Computed values

DFT-r2SCAN predicts that VWC2 (P6_3/mmc, #194) has a bulk modulus of 342 GPa.

DFT-r2SCAN gives TaMn7Ni8As8 (Pmm2, #25) a bulk modulus of 133 GPa.

DFT-r2SCAN gives Fe6Be7 (R-3m, #166) a bulk modulus of 144 GPa.

DFT-r2SCAN predicts that ScFeSi (P-62m, #189) has a bulk modulus of 114 GPa.